reaction Mo(C6H6)(CO)3* → Mo(cyclo[CCHCHCHCHCH])(CO)3* + H* on Mo(110) precovered with 11.4 O per nm², surface cell area 1.75 nm² | RPBE//rev-vdW-DF2 (remark: the layer has a lower arrangement that the search missed; the layer rearranges into a higher form than its reference, and a lower one may exist) | E_a,rev (from separately adsorbed products) 1.93 eV | E_TS relative to the gas-phase reactant 3.16 eV